Simulation summary

formula	symmetry	case	functional	remark	result
RbKCuAs	Ama2	-	PBEsol	doubtful	hole mass (harmonic mean over directions) 2.127 m_e
Rb₄ZnCdPbSn	Cm	-	HSE06	-	hole mass (harmonic mean over directions) 0.959 m_e
ZrTeHI	R3m	2D slab, 2-layer stack	LDA	-	hole mass (harmonic mean over directions) 0.741 m_e
Sc3Al2As3Se3	Pmm2	-	PBEsol	-	hole mass (harmonic mean over directions) 1.205 m_e; highest zone-centre vibration of the computed cell 343.0 cm⁻¹; energy of mixing from Al5As3Se3 and Sc5As3Se3 in the Pmm2 structure 17.69 meV/atom
RhNbO₄ (rhodium niobium oxide)	P2/c	-	BEEF-vdW	-	hole mass (harmonic mean over directions) 1.587 m_e
ilmenite-type NaMnCl₃	-	-	PBEsol	doubtful	hole mass (harmonic mean over directions) 4.181 m_e
MgZnSi₂Sb₂As₂	C2	-	r2SCAN+SOC	-	hole mass (harmonic mean over directions) 0.162 m_e; energy of mixing from MgSiSbAs and ZnSiSbAs in the I212121 structure 11.29 meV/atom
Cd8S6TeSe	Pm	-	r2SCAN	-	hole mass (harmonic mean over directions) 0.338 m_e; median energy of the optical transitions 5.692 eV; energy of mixing from Cd4S3Te and Cd4S3Se in the R3m structure 0.409 meV/atom
Sn3SiO8	Immm	-	PBEsol	-	hole mass (harmonic mean over directions) 1.376 m_e; shear modulus (Hill average) 90.27 GPa; Young's modulus (Hill average) 236.1 GPa; Poisson's ratio (Hill average) 0.308; longitudinal speed of sound in a polycrystal 7.128 km/s; transverse speed of sound in a polycrystal 3.756 km/s
Hf₂ZrS₄Se₂	C2	-	MGGAC	-	hole mass (harmonic mean over directions) 0.805 m_e
Zn₄SbPN₆	Cm	-	PBEsol	-	hole mass (harmonic mean over directions) 0.848 m_e; shear modulus (Hill average) 77.35 GPa; Young's modulus (Hill average) 200.4 GPa; highest zone-centre vibration of the computed cell 892.2 cm⁻¹; energy of mixing from Zn2PN3 and Zn2SbN3 in the Cmc21 structure 19.41 meV/atom; Poisson's ratio (Hill average) 0.295
Y₂S₂Se	Immm	-	rev-vdW-DF2	doubtful	hole mass (harmonic mean over directions) 0.662 m_e
MgZn₂Cd₂HgTe₆	Cm	-	r2SCAN	-	hole mass (harmonic mean over directions) 0.272 m_e; energy of mixing from Mg3Cd2HgTe6 and Zn3Cd2HgTe6 in the Cm structure 4.405 meV/atom
AlGeTe₃	P-31m	-	r2SCAN	-	hole mass (harmonic mean over directions) 0.319 m_e
Sr2GeAs2	P21/c	-	mBEEF	-	hole mass (harmonic mean over directions) 1.017 m_e; median energy of the optical transitions 3.462 eV
Pb₂SSe	Fmmm	-	PBEsol	doubtful: the gap is so narrow that the bands may be inverted	hole mass (harmonic mean over directions) 0.114 m_e
Au₂ZnGeS₄	Pmn2₁	-	r2SCAN	doubtful	hole mass (harmonic mean over directions) 0.895 m_e
SrPdF₆ (strontium palladium fluoride)	R-3m	-	PBEsol	doubtful	hole mass (harmonic mean over directions) 4.870 m_e
BiSeI	P2₁/m	-	LDA	-	hole mass (harmonic mean over directions) 1.753 m_e
Sn₂Pb₃STe₄	Imm2	-	r2SCAN	-	hole mass (harmonic mean over directions) 0.124 m_e; median energy of the optical transitions 2.140 eV
KBa₂BiO₅ (potassium barium bismuth oxide)	Immm	-	PBEsol	doubtful	hole mass (harmonic mean over directions) 1.766 m_e
Bi₂S₂Se	R-3m	-	r2SCAN+D4	-	hole mass (harmonic mean over directions) 0.853 m_e
Na₄NiPtSe₄ (sodium nickel platinum selenide)	Cm	-	TASK	-	hole mass (harmonic mean over directions) 2.388 m_e
Cu₄Zn₂TiGeS₈	Pm	-	r2SCAN	-	hole mass (harmonic mean over directions) 0.966 m_e; median energy of the optical transitions 4.264 eV; energy of mixing from Cu2ZnTiS4 and Cu2ZnGeS4 in the Pmn21 structure 0.637 meV/atom